Calculated properties

PET-OMat-S (machine-learned potential) run on TaTiC (P3m1) finished: E_form = -0.64 eV per atom
MS2 run on gallium monoarsenide (GaAs) (remark: doubtful: it includes the strain energy of another functional's geometry) finished: E_form = -0.34 eV per atom; vs observed: formation enthalpy = -17 kcal/mol (298 K)
LAK run on Mg6SiGe2 (Immm) (remark: doubtful: it includes the strain energy of another functional's geometry) finished: E_form = -0.20 eV per atom
DFT-LDA run on Pb3ZrSn2O9 (Amm2) finished: E_form = -1.95 eV per atom
PET-OMat-S (machine-learned potential) run on SnSi5C6 (P3m1) finished: E_form = 0.01 eV per atom
SevenNet-0 (machine-learned potential) run on Si2CGe (I-42d) finished: E_form = 0.18 eV per atom
DFT-LDA run on hexagonal niobium diboride (remark: doubtful: it includes the strain energy of another functional's geometry) finished: E_form = -0.75 eV per atom; vs observed: formation enthalpy = -0.8678 eV/atom (298 K)
r2SCAN meta-GGA run on WMoTe4 (Pmma) (remark: doubtful: it includes the strain energy of another functional's geometry) finished: E_form = -0.21 eV per atom
GGA-PBEsol run on Sc3Ga2N5 (I4/mmm) finished: E_form = -1.26 eV per atom
LAK run on ordered Ta0.5Nb0.5N (C2) (remark: doubtful: it includes the strain energy of another functional's geometry) finished: E_form = -1.23 eV per atom
optB86b-vdW run on MoZrS4 (P-6m2) (remark: doubtful: it includes the strain energy of another functional's geometry) finished: E_form = -1.21 eV per atom
GGA-PBE run on ZnInSiN3 (Cc) (remark: doubtful: it includes the strain energy of another functional's geometry) finished: E_form = -0.41 eV per atom